With ωB97M-V/SMD//B3LYP-D4 with no outer waters, we obtain for the conversion of [B(OH)3] to [B(HO2)(OH)2] in water with uptake of H2O2 and release of H2O (ligand, in any protonation state: peroxide) (remark: not checked against measurements, and ωB97M-V/SMD's mean absolute error on binding constants is 8.1 log units) a log Keq at 25 °C of -2.5 and a standard reaction free energy ΔG° at 25 °C of 14.0 kJ/mol.